Calculated properties

compound & space group & case & method & remark & surface energy per unit area [J/m²] \\
\hline
Rh$_2$Y$_2$NaO$_7$ & Cmc2$_1$ & (201) facet & r2SCAN+rVV10 & may be polar & 1.6 \\
Zn$_{15}$GeS$_{16}$ & I$\bar{4}$3m & (321) facet & r²SCAN & perhaps lowered by a distortion & 0.6 \\